The reaction RuCp2 → C10H9Ru* + H* (by C-H scission, with the H going to the surface's N; RuCp2 = bis(cyclopentadienyl)ruthenium) at a full inhibitor layer of butanal (bound by butanal → C4H7O* + ½ H2; 5.6 per nm²) on TiN (100), bare (supercell area of 1.78 nm²) was studied in rev-vdW-DF2//r2SCAN+rVV10 (remark: not checked against measurements; a spectator ligand has slipped on or left its metal; an unconfirmed saddle; its electronic state is in doubt; the inhibitors move aside, over an unknown barrier), where its activation barrier (from the adsorbed state) equals 3.63 eV.

Within r2SCAN+rVV10//rev-vdW-DF2, N2 on Ru(0001) with 11.8 preadsorbed O atoms per nm² (A = 1.02 nm²) (remark: the same calculation in rev-vdW-DF2 missed its lab check on clean surfaces) is found to have an adsorption energy (negative if bound) of -0.41 eV and a change in adsorption energy from the clean surface (positive if weaker) of 0.44 eV.

Within rev-vdW-DF2, θ-TaN(0001) with a full layer of NH in the next N sites and adsorbed F2 (coverage 1.12 per nm², reacted: split into 2 × F (on Ta), 1 F-F bond opened) (remark: not checked against measurements; an idealized termination) is found to have a reactive adsorption energy from the gas (negative if exothermic) of -6.65 eV.

Within scalar-relativistic ωB97M-V, an isolated pair of neutral Fe and I atoms (lowest electronic state found, relative to the separate atoms) (remark: not checked against measurements) is found to have an interaction energy (0.7 Å apart) of 656.4 eV, an interaction energy (0.8 Å apart) of 406.4 eV, an interaction energy (0.9 Å apart) of 258.7 eV, an interaction energy (1 Å apart) of 163.9 eV, an interaction energy (1.1 Å apart) of 104.3 eV and an interaction energy (1.2 Å apart) of 68.35 eV.